First-principles data

rhombohedral Cd$_{2}$SnSiO$_{6}$ (R3, #146), substitutional gallium on the tin site, 1-in-4 replacement; r²SCAN+D3(BJ); calculated largest gap near E$_{F}$ 2.313 eV; calculated E$_{gap}$ (HOMO-LUMO) 0.000 eV
monoclinic iron cobalt antimonide FeCoSb$_{4}$(110) (P2/m, #10), 5.6 Å slab; GGA-PBEsol; work function φ 4.2 eV
tetragonal V-Pt-Pd compound VPtPd$_{6}$ (P4/mmm, #123); HSE06 hybrid DFT; calculated E$_{g}$ 0.0 eV
monoclinic Cu$_{2}$ZnSiO$_{4}$(010) (C2/m, #12), 7.0 Å slab; SCAN+rVV10; VBM depth below vacuum 5.0 eV